{"formula": "Ba2 Ga3 In5", "sg": "C222, no. 21", "case": "Al replacing In (site 2 of 4), sublattice concentration 1/15", "xc": "HSEsol", "DOS within ~0.4 eV of EF [states/eV per atom]": 0.223}
{"formula": "La1 Mg1 Pd2 Zn1", "sg": "I-4m2, no. 119", "case": "neutral Mg vacancy defect, simulation box of 25 atoms", "xc": "r2SCAN+SOC", "DOS within ~0.4 eV of EF [states/eV per atom]": 0.472}
{"formula": "Ga3 Y1", "sg": "R-3m, no. 166", "xc": "WC", "DOS within ~0.4 eV of EF [states/eV per atom]": 0.339}
{"formula": "V3P", "sg": "Pm-3n", "case": "Cl substituting for P, 1 in 8", "xc": "DFT (r2SCAN)", "DOS within ~0.4 eV of EF [states/eV per atom]": 0.545}
{"formula": "Ge4 Ni1 Pt5", "sg": "Amm2, no. 38", "xc": "DFT (r2SCAN)", "DOS within ~0.4 eV of EF [states/eV per atom]": 0.398}
{"formula": "Au2 In3 Sn1", "sg": "P-4m2, no. 115", "case": "neutral In vacancy defect (site 1 of 3), simulation box of 24 atoms", "xc": "DFT (r2SCAN)", "DOS within ~0.4 eV of EF [states/eV per atom]": 0.327}
{"formula": "Al1 Mn1", "sg": "Pm-3m, no. 221", "case": "Ir replacing Mn, sublattice concentration 1/16", "xc": "DFT (r2SCAN)", "DOS within ~0.4 eV of EF [states/eV per atom]": 0.597, "spin polarization P close to the Fermi level [%]": -19.32, "net magnetic moment of the simulation cell (spin only) [μ_B]": 42.95, "largest single-site spin moment (m_max) [μ_B]": 3.016}
{"formula": "Cr1 Nb3", "sg": "Fm-3m, no. 225", "case": "neutral antisite Nb on the Cr sublattice, simulation box of 32 atoms", "xc": "TM", "DOS within ~0.4 eV of EF [states/eV per atom]": 1.261}